Calculated properties

CHGNet 0.3.0 (machine-learned potential) predicts that orthorhombic FeGe$_{2}$ [Fmmm, orthorhombic] (+2% (001) biaxial strain, out-of-plane dimension fixed) has an E(ε) − E(0) of 6.212 meV atom⁻¹ and an average in-plane stress (σ$_{xx}$ + σ$_{yy}$)/2 (tensile > 0) of 3.349 GPa.

DFT (LDA) gives orthorhombic ZrTiO$_{4}$ [Cmmm, orthorhombic] (-0.75% [001] uniaxial strain) an E(ε) − E(0) of 0.723 meV atom⁻¹ and a uniaxial tensile stress (negative in compression) of -2.798 GPa.